Computed values

PET-OMAD-S (machine-learned potential) gives palladium platinum cobalt oxide (Pd2PtCo3O6) in C2/m a PdCoO2–PtCoO2 mixing energy (R-3m endmembers as reference) of 0.969 meV per atom.
PET-OMat-S (machine-learned potential) predicts that palladium platinum cobalt oxide (PdPt2Co3O6) in C2/m has a PdCoO2–PtCoO2 mixing energy (R-3m endmembers as reference) of 1.355 meV per atom.